## Cs1 In1 P2 Se7 in C2
r2SCAN+rVV10 results
hole mass (along b): 0.60 m_e
hole mass (at 18° from the normal to the bc plane): 1.1 m_e
hole mass (at 18° from c): 11 m_e

## Cl8 Cr1 Pb2 Sr1 in P2/m
r2SCAN+U+rVV10 results
sizes of spin moments (with spin-orbit coupling, Cr): 3.48 μB

## Cu1 Gd1 Sr1 Te3 in Cmcm
r2SCAN+rVV10 results
electron density of states mass: 0.86 m_e
effective density of conduction states at 300 K: 2e+19 per cm³
distance to the next conduction band of its spin: 0.43 eV
hole mass: 0.64 m_e
hole density of states mass: 1.0 m_e
effective density of valence states at 300 K: 2.6e+19 per cm³

## O12 Rb2 Te3 Y1 in R-3m
r²SCAN results
magnetisation: 0.041 T
spin polarisation at Fermi level: -95 %